When CaMg2Sb2 [#164] is calculated with PW91, the formation energy is -0.76 eV/atom. When CdS2Sn [#99] is calculated with PBE+D2 (remark: doubtful: it includes the strain energy of another functional's geometry), the formation energy is -0.33 eV/atom. We ran LDA on BaFe2OS2 [Pmmn] (remark: doubtful: it includes the strain energy of another functional's geometry) and found that its formation energy is -1.25 eV/atom. We ran PBE on BiTaO4 [Cmmm] and found that its formation energy is -2.10 eV/atom. We ran MACE-MPA-0 (machine-learned potential) on NbO6TiZr [#156] and found that its formation energy is -2.94 eV/atom. When ordered Cd0.2Hg0.8S [#119] is calculated with SCAN (remark: doubtful: it includes the strain energy of another functional's geometry), the formation energy is -0.28 eV/atom. When CoAg [P3m1] (spins ferromagnetic) is calculated with LDA (remark: doubtful: it includes the strain energy of another functional's geometry), the formation energy is 0.27 eV/atom. When 2H-CSi [#186] (initially wurtzite) is calculated with BLYP (remark: doubtful: it includes the strain energy of another functional's geometry), the formation energy is -0.28 eV/atom. When CSi (cubic, beta, F-43m) is measured, the formation enthalpy is -65.3 kJ/mol, or -0.338 eV/atom (298.15 K).